When the etch step (*O)SiCl3 + HCl(g) + H2O(g) → *OH + H2O(g) + SiCl4(g) (HCl breaking the last Si-O back bond, with H2O as the proton's relay; once the site has reacted with 2 HCl) on α-cristobalite SiO2(101) surface with a coverage of 4.9 Cl/nm² (supercell cross-section 1.63 nm²) is calculated with transition-state theory on rev-vdW-DF2//r2SCAN+rVV10 (remark: r2SCAN+rVV10 missed its lab check on barriers), the log10 of the rate constant of crossing the barrier in s⁻¹ (from the adsorbed state, 25 °C) is -15.0, the log10 of the rate constant of crossing the barrier in s⁻¹ (from the adsorbed state, 250 °C) is -4.1 and the log10 of the rate constant of crossing the barrier in s⁻¹ (from the adsorbed state, 600 °C) is 1.7.